We ran PET-OMat-S (machine-learned potential) on K2NiO2 (space group I4/mmm) and found that its lowest optical phonon at the zone centre (negative if imaginary) is 89.27 cm⁻¹.

We ran MACE-MPA-0 (machine-learned potential) on monoclinic WGeTi (space group No. 12) (remark: doubtful) and found that its lowest optical phonon at the zone centre (negative if imaginary) is 46.81 cm⁻¹.

When hexagonal Hf3Si3N8 (space group No. 174) is calculated with DFT-r2SCAN, the lowest optical phonon at the zone centre (negative if imaginary) is -50.34 cm⁻¹.

We ran PET-OMAD-S (machine-learned potential) on B11 ZrAg (space group No. 129) (-0.5% biaxial strain in the (100) plane) and found that its lowest optical phonon at the zone centre (negative if imaginary) is 127.0 cm⁻¹.

We ran DFT-PBE on zinc-blende ZnS (space group No. 216) (-0.5% uniaxial strain along [110]) and found that its lowest optical phonon at the zone centre (negative if imaginary) is 261.3 cm⁻¹, its mean electronic relative permittivity is 5.921 and its long-wavelength refractive index (mean over directions) is 2.433. In experiments on unstrained ZnS (zincblende, F-43m), the electronic permittivity is 5.14 and the refractive index is 2.25 (at 10600 nm).

We ran PET-OMAD-S (machine-learned potential) on rhombohedral ordered PbSe0.5Te0.5 (space group No. 166) and found that its lowest optical phonon at the zone centre (negative if imaginary) is 46.89 cm⁻¹.

We ran DFT-r2SCAN on δ-WN (space group P-6m2) (-1.5% biaxial strain in the (0001) plane) and found that its lowest optical phonon at the zone centre (negative if imaginary) is 473.0 cm⁻¹.

We ran MACE-MPA-0 (machine-learned potential) on monoclinic AuAgPb3 (space group No. 5) and found that its lowest optical phonon at the zone centre (negative if imaginary) is 11.41 cm⁻¹.

When cubic zirconium nitride (+0.8% biaxial strain in the (001) plane) is calculated with PET-OMAD-S (machine-learned potential), the lowest optical phonon at the zone centre (negative if imaginary) is 476.1 cm⁻¹.

We ran rigid-ion Morse (force field) on monoclinic GeSi2O6 (space group No. 5) (+1% uniaxial strain along [100]) and found that its lowest optical phonon at the zone centre (negative if imaginary) is 130.3 cm⁻¹.

We ran DFT-PBEsol on hexagonal yttrium disilicide (+2% biaxial strain in the (0001) plane) and found that its lowest optical phonon at the zone centre (negative if imaginary) is 152.1 cm⁻¹.

We ran PET-MAD-S 1.6 (machine-learned potential) on trigonal In2Al4NAs5 (space group No. 156) and found that its lowest optical phonon at the zone centre (negative if imaginary) is 35.39 cm⁻¹.

When orthorhombic lutetium monosilicide (space group No. 63) is calculated with PET-OMat-S (machine-learned potential), the lowest optical phonon at the zone centre (negative if imaginary) is 107.7 cm⁻¹.

We ran SevenNet-0 (machine-learned potential) on rhombohedral In2GaAlO6 (space group No. 146) and found that its lowest optical phonon at the zone centre (negative if imaginary) is 131.1 cm⁻¹.

When tetragonal CoPtCu (space group No. 107) is calculated with EAM (force field), the lowest optical phonon at the zone centre (negative if imaginary) is 121.7 cm⁻¹.

When tetragonal ordered Ge0.5Si0.5O2 (space group No. 119) is calculated with SevenNet-0 (machine-learned potential), the lowest optical phonon at the zone centre (negative if imaginary) is 238.1 cm⁻¹.

We ran PET-MAD-S 1.6 (machine-learned potential) on rhombohedral ordered MgS0.6Se0.4 (space group No. 160) and found that its lowest optical phonon at the zone centre (negative if imaginary) is 41.22 cm⁻¹.

When α-Ta2C (space group P-3m1) (-0.5% biaxial strain in the (0001) plane) is calculated with DFT (LDA), the lowest optical phonon at the zone centre (negative if imaginary) is 133.2 cm⁻¹.

We ran DFT-PBE on gamma-magnesium hydride (+1% biaxial strain in the (001) plane) and found that its lowest optical phonon at the zone centre (negative if imaginary) is 173.8 cm⁻¹, its mean electronic relative permittivity is 4.010 and its long-wavelength refractive index (mean over directions) is 2.003. When unstrained MgH2 (P42/mnm) is measured, the refractive index is 1.96 (at 589 nm, greatest principal value).

We ran DFT-PBE on hexagonal H4NF (space group No. 186) and found that its lowest optical phonon at the zone centre (negative if imaginary) is 61.76 cm⁻¹, its mean electronic relative permittivity is 1.779, its long-wavelength refractive index (mean over directions) is 1.334 and its birefringence (extraordinary less ordinary index) is 0.001. As measured, it has a refractive index of 1.315 (solid, at 589 nm).

When monoclinic PtCu5 (space group No. 10) is calculated with EAM (force field), the lowest optical phonon at the zone centre (negative if imaginary) is 75.96 cm⁻¹.

We ran EAM (force field) on B2 nickel monoaluminide (space group No. 221) (-1% uniaxial strain along [111]) and found that its lowest optical phonon at the zone centre (negative if imaginary) is 321.1 cm⁻¹.

We ran SevenNet-0 (machine-learned potential) on monoclinic LaCu2InO4 (space group No. 12) (-1% biaxial strain in the (001) plane) and found that its lowest optical phonon at the zone centre (negative if imaginary) is 76.46 cm⁻¹.

We ran DFT-r2SCAN on trigonal Cd3Se2Te (space group No. 156) (+3% biaxial strain in the (0001) plane) and found that its lowest optical phonon at the zone centre (negative if imaginary) is 29.05 cm⁻¹.

We ran MACE-MPA-0 (machine-learned potential) on HfFeNO (space group R3m) and found that its lowest optical phonon at the zone centre (negative if imaginary) is 82.17 cm⁻¹.

We ran PET-MAD-S 1.6 (machine-learned potential) on monoclinic ordered Ge0.75Si0.25 (space group No. 12) (-2% biaxial strain in the (001) plane) and found that its lowest optical phonon at the zone centre (negative if imaginary) is 67.07 cm⁻¹.

When hcp copper is calculated with EAM (force field), the lowest optical phonon at the zone centre (negative if imaginary) is 99.62 cm⁻¹.

When trigonal InGa7Te3Se5 (space group No. 156) is calculated with PET-MAD-S 1.6+D3(BJ) (machine-learned potential), the lowest optical phonon at the zone centre (negative if imaginary) is 12.04 cm⁻¹.

When D022 titanium trialuminide (-2.4% uniaxial strain along [110], other dimensions held) is calculated with PET-OMat-S (machine-learned potential), the lowest optical phonon at the zone centre (negative if imaginary) is 205.3 cm⁻¹.

We ran DFT-PBEsol on orthorhombic zirconium disulfide (space group No. 29) (+1.5% uniaxial strain along [100]) and found that its lowest optical phonon at the zone centre (negative if imaginary) is 84.71 cm⁻¹.

We ran DFT-PBEsol on PdNiSi (space group F-43m) and found that its lowest optical phonon at the zone centre (negative if imaginary) is 217.1 cm⁻¹.

We ran PET-OMAD-S (machine-learned potential) on orthorhombic Cu2ZnPbS4 (space group No. 31) and found that its lowest optical phonon at the zone centre (negative if imaginary) is 44.77 cm⁻¹.